{"compound": "monoclinic YO(OH)", "system": "positive charge carriers (holes)", "method": "HSE06+SOC", "maximum power factor per unit relaxation time (PF/τ) at 300 K [×10¹⁰ W/(m K² s)]": 9.0, "maximum power factor per unit relaxation time (PF/τ) at 600 K [×10¹⁰ W/(m K² s)]": 20, "maximum power factor per unit relaxation time (PF/τ) at 900 K [×10¹⁰ W/(m K² s)]": 37}
{"compound": "orthorhombic Cu₂CdSnSe₂S₂", "space_group": "Fmm2", "system": "electron carriers", "method": "r2SCAN+SOC", "remark": "The undoped crystal's own electrons and holes change the coefficient by 10 μV/K or more up to 10¹⁸ per cm³ at 600 K and up to 10¹⁹ at 900 K, and the second set's often at heavier doping and lower temperature too. Those values hang on the gap, and on giving electrons and holes the same relaxation time. r2SCAN usually makes a gap too narrow. HSE06 gives these bands a gap of 0.82 eV", "maximum power factor per unit relaxation time (PF/τ) at 300 K [×10¹⁰ W/(m K² s)]": 0.98, "maximum power factor per unit relaxation time (PF/τ) at 600 K [×10¹⁰ W/(m K² s)]": 4.9, "maximum power factor per unit relaxation time (PF/τ) at 900 K [×10¹⁰ W/(m K² s)]": 12}
{"compound": "orthorhombic Cu₂GeS₃", "space_group": "Imm2", "system": "positive charge carriers (holes)", "method": "r2SCAN+SOC", "remark": "The undoped crystal's own electrons and holes change the coefficient by 10 μV/K or more up to 10²⁰ per cm³ at 300 K, up to 10²⁰ at 600 K and up to 10²¹ at 900 K, and the second set's often at heavier doping and lower temperature too. Those values, of which some even have their sign reversed, hang on the overlap, and on giving electrons and holes the same relaxation time. r2SCAN can close a real gap. HSE06 gives these bands a gap of 0.65 eV", "peak relaxation-time-normalized power factor at 300 K with S at least 100 μV K⁻¹ in absolute value [×10¹⁰ W/(m K² s)]": 7.3}
{"compound": "LaY3O6", "space_group": "Ia-3", "system": "electrons", "method": "HSE06+SOC", "peak relaxation-time-normalized power factor at 300 K with S at least 100 μV K⁻¹ in absolute value [×10¹⁰ W/(m K² s)]": 3.2}
{"compound": "tetragonal ordered CdTe₀.₅Se₀.₅", "space_group": "I4̄2d", "system": "positive charge carriers (holes)", "method": "HSE06+SOC", "maximum power factor per unit relaxation time (PF/τ) at 300 K [×10¹⁰ W/(m K² s)]": 6.1, "maximum power factor per unit relaxation time (PF/τ) at 600 K [×10¹⁰ W/(m K² s)]": 18, "maximum power factor per unit relaxation time (PF/τ) at 900 K [×10¹⁰ W/(m K² s)]": 33}
{"compound": "trigonal AgScP₂Se₆", "space_group": "P3̄1c", "system": "electron carriers", "method": "r2SCAN+SOC", "maximum power factor per unit relaxation time (PF/τ) at 300 K [×10¹⁰ W/(m K² s)]": 14, "maximum power factor per unit relaxation time (PF/τ) at 600 K [×10¹⁰ W/(m K² s)]": 20, "maximum power factor per unit relaxation time (PF/τ) at 900 K [×10¹⁰ W/(m K² s)]": 20}
{"compound": "rhombohedral MgGa₂Se₂S₂", "space_group": "R3̄m", "system": "positive charge carriers (holes)", "method": "HSE06+SOC", "maximum power factor per unit relaxation time (PF/τ) at 300 K [×10¹⁰ W/(m K² s)]": 11, "maximum power factor per unit relaxation time (PF/τ) at 600 K [×10¹⁰ W/(m K² s)]": 25, "maximum power factor per unit relaxation time (PF/τ) at 900 K [×10¹⁰ W/(m K² s)]": 39}
{"compound": "orthorhombic Ba₄BiInO₈", "space_group": "Cmmm", "system": "electron carriers", "method": "HSE06+SOC", "maximum power factor per unit relaxation time (PF/τ) at 300 K [×10¹⁰ W/(m K² s)]": 2.9, "maximum power factor per unit relaxation time (PF/τ) at 600 K [×10¹⁰ W/(m K² s)]": 7.7, "maximum power factor per unit relaxation time (PF/τ) at 900 K [×10¹⁰ W/(m K² s)]": 14}
{"compound": "α-B2O3", "space_group": "P3121", "system": "holes", "method": "HSE06+SOC", "remark": "The holes are so heavy that they may hop rather than move in bands, which the calculation assumes", "maximum power factor per unit relaxation time (PF/τ) at 300 K [×10¹⁰ W/(m K² s)]": 15, "maximum power factor per unit relaxation time (PF/τ) at 600 K [×10¹⁰ W/(m K² s)]": 18, "maximum power factor per unit relaxation time (PF/τ) at 900 K [×10¹⁰ W/(m K² s)]": 20}
{"compound": "tetragonal BeCdGe₂As₄", "space_group": "I4̄", "system": "electron carriers", "method": "HSE06+SOC", "maximum power factor per unit relaxation time (PF/τ) at 300 K [×10¹⁰ W/(m K² s)]": 8.0, "maximum power factor per unit relaxation time (PF/τ) at 600 K [×10¹⁰ W/(m K² s)]": 29, "maximum power factor per unit relaxation time (PF/τ) at 900 K [×10¹⁰ W/(m K² s)]": 54}
{"compound": "monoclinic AgZnInSe₃", "space_group": "Cm", "system": "positive charge carriers (holes)", "method": "r2SCAN+SOC", "remark": "The undoped crystal's own electrons and holes change the coefficient by 10 μV/K or more up to 10¹⁹ per cm³ at 600 K and up to 10¹⁹ at 900 K, and the second set's often at heavier doping and lower temperature too. Those values, of which some even have their sign reversed, hang on the gap, and on giving electrons and holes the same relaxation time. r2SCAN usually makes a gap too narrow. HSE06 gives these bands a gap of 0.93 eV", "maximum power factor per unit relaxation time (PF/τ) at 300 K [×10¹⁰ W/(m K² s)]": 13, "maximum power factor per unit relaxation time (PF/τ) at 600 K [×10¹⁰ W/(m K² s)]": 23, "maximum power factor per unit relaxation time (PF/τ) at 900 K [×10¹⁰ W/(m K² s)]": 32}
{"compound": "SrGaSbO", "space_group": "P63mc", "system": "holes", "method": "HSE06+SOC", "maximum power factor per unit relaxation time (PF/τ) at 300 K [×10¹⁰ W/(m K² s)]": 5.0, "maximum power factor per unit relaxation time (PF/τ) at 600 K [×10¹⁰ W/(m K² s)]": 12, "maximum power factor per unit relaxation time (PF/τ) at 900 K [×10¹⁰ W/(m K² s)]": 23}
{"compound": "orthorhombic Ca₂ScGaS₅", "space_group": "Cmc2₁", "system": "positive charge carriers (holes)", "method": "r2SCAN+SOC", "maximum power factor per unit relaxation time (PF/τ) at 300 K [×10¹⁰ W/(m K² s)]": 6.7, "maximum power factor per unit relaxation time (PF/τ) at 600 K [×10¹⁰ W/(m K² s)]": 16, "maximum power factor per unit relaxation time (PF/τ) at 900 K [×10¹⁰ W/(m K² s)]": 25}
{"compound": "orthorhombic CdC₁₀N₂H₈I₂", "space_group": "Cmmm", "system": "electron carriers", "method": "HSE06+SOC", "maximum power factor per unit relaxation time (PF/τ) at 300 K [×10¹⁰ W/(m K² s)]": 5.2, "maximum power factor per unit relaxation time (PF/τ) at 600 K [×10¹⁰ W/(m K² s)]": 7.7, "maximum power factor per unit relaxation time (PF/τ) at 900 K [×10¹⁰ W/(m K² s)]": 8.7}
{"compound": "monoclinic Sr₂Bi₂O₅", "space_group": "P2₁/m", "system": "electron carriers", "method": "HSE06+SOC", "maximum power factor per unit relaxation time (PF/τ) at 300 K [×10¹⁰ W/(m K² s)]": 21, "maximum power factor per unit relaxation time (PF/τ) at 600 K [×10¹⁰ W/(m K² s)]": 45, "maximum power factor per unit relaxation time (PF/τ) at 900 K [×10¹⁰ W/(m K² s)]": 68}
{"compound": "tetragonal BaZnAsF", "space_group": "P4/nmm", "system": "electron carriers", "method": "HSE06+SOC", "maximum power factor per unit relaxation time (PF/τ) at 300 K [×10¹⁰ W/(m K² s)]": 4.4, "maximum power factor per unit relaxation time (PF/τ) at 600 K [×10¹⁰ W/(m K² s)]": 10, "maximum power factor per unit relaxation time (PF/τ) at 900 K [×10¹⁰ W/(m K² s)]": 16}